A (101)-oriented surface of Mg$_{2}$Pt in #140 (slab thickness = 14.7 Å) was studied in rMS-RPBEl (remark: doubtful), where its density of states within about 0.2 eV of the Fermi energy equals 0.360 states/eV per atom.

The neutral oxygen vacancy (3-fold site) in rhombohedral BiFeAl2O6 in R3 (40-atom cell, chemical potentials of the pure elements) was studied in DFT (PBEsol) (remark: not the ground state; doubtful: a label or description may not fit the structure that was computed), where its defect formation energy equals 3.23 eV.

Within SevenNet-0 (machine-learned potential), a (11$\bar{2}$0)-oriented surface of YNiAl$_{4}$Ge$_{2}$ in #166 (slab thickness = 10.2 Å) is found to have a specific surface energy of 0.92 J/m2.

A (10$\bar{1}$0)-oriented surface of W$_{3}$Mo$_{3}$Al$_{2}$ in #155 (slab thickness = 8.1 Å) was studied in DFT (r2SCAN), where its specific surface energy equals 3.13 J/m2.

A thin film exposing the (10$\bar{1}$0) face of InBiO$_{2}$ (~9 Å thick, indexed on the ordered crystal's axes, outermost Bi replaced by Au) was studied in hybrid DFT (HSE06), where its calculated band gap equals 0.00 eV.

Within hybrid DFT (HSE06), a Zr-on-Mo substitution (ZrMo) in MoP$_{2}$ in #36 (1 of 12 replaced) is found to have an energy of substitution of -0.26 eV.

Within PET-OMat-S (machine-learned potential), Ir$_{4}$CuPd$_{3}$ in #21 is found to have a shear sound speed (polycrystalline) of 2.446 km s⁻¹ and a Debye characteristic temperature from elastic data of 335.6 K.

A neutral Y vacancy (VY) (next to 3 As and 3 S) in Y$_{6}$As$_{2}$PS$_{3}$ in #2 (36 atoms/cell) was studied in DFT (PBEsol), where its density of states within about 0.4 eV of the Fermi energy equals 0.255 states/eV per atom.

A thin film exposing the (110) face of MgZrNi$_{2}$ (~9 Å thick, outermost Mg replaced by Al) was studied in vdW-DF-cx, where its calculated band gap equals 0.00 eV.

Within PET-OMat-S (machine-learned potential), a Fe-on-Mn substitution (FeMn) in MnAu$_{3}$Cu$_{4}$ in #51 (1 of 4 replaced) is found to have an energy of substitution of 0.56 eV.

Ti$_{12}$CO$_{3}$N$_{2}$ in #35 was studied in HSE12s, where its density of states within about 0.4 eV of the Fermi energy equals 0.384 states/eV per atom.

Within r²SCAN-L, a Hg-on-Al substitution (HgAl) in HfNb$_{2}$Al$_{2}$ in #127 (1 of 12 replaced) is found to have a density of states within about 0.4 eV of the Fermi energy of 0.716 states/eV per atom.

Within DFT (LDA), a (11$\bar{2}$0)-oriented surface of PdAg$_{5}$Sn$_{2}$ in #156 (slab thickness = 4.6 Å) is found to have a workfunction of 4.57 eV.

A Si-on-As substitution (SiAs) in BaCaAs$_{2}$ in #187 (1 of 16 replaced) was studied in DFT (PBEsol) (remark: doubtful: the moment doesn't fit the electron count, so bands are partly filled on this k-mesh), where its total magnetization of the cell equals 0.889 Bohr magnetons and its largest atomic spin magnetic moment equals 0.156 Bohr magnetons.

Within hybrid DFT (HSE06), a (010)-oriented surface of Co$_{2}$Hf$_{3}$Ge$_{4}$ in #12 (slab thickness = 7.9 Å) (remark: doubtful: it includes the strain energy of another functional's geometry) is found to have a specific surface energy of 1.18 J/m2.

Within DFT (r2SCAN), RbScF2Cl2 in P4/mmm is found to have a mean atomic volume of 23.3 Å³ per atom.

A (001)-oriented surface of RuRh$_{5}$Al$_{6}$ in #71 (slab thickness = 18.9 Å) was studied in DFT (r2SCAN), where its specific surface energy equals 2.24 J/m2.

Within rVV10, a Gd-on-W substitution (GdW) in 2H-WS$_{2}$ (1 of 8 replaced) (remark: doubtful) is found to have a total magnetization of the cell of 4.941 Bohr magnetons and a largest atomic spin magnetic moment of 6.747 Bohr magnetons.

Within DFT (r2SCAN), Yb$_{2}$Co$_{3}$NiSi$_{4}$ in #21 is found to have a mean atomic volume of 14.5 Å³ per atom.

A neutral Mg-on-Ga antisite in Mg2Ga3AlO8 in R3m (28-atom cell, from the pure elements) was studied in hybrid DFT (HSE06) (remark: doubtful: it includes the strain energy of another functional's geometry), where its defect formation energy equals 1.22 eV.

Within SOGGA, BaSb2 in I41/amd is found to have a density of states within about 0.4 eV of the Fermi energy of 0.506 states/eV per atom.

Within hybrid DFT (HSE06), a (111)-oriented surface of K$_{2}$VBr$_{6}$ in #225 (slab thickness = 5.9 Å) is found to have an E$_{vac}$ − E$_{VBM}$ of 6.96 eV.

Within DFT (r2SCAN), SnSi$_{5}$N$_{8}$ in #216 is found to have an effective mass of electrons of 0.46 m_e.

Within MS0, Rb$_{3}$ScF$_{6}$ in #225 is found to have a mean atomic volume of 20.2 Å³ per atom.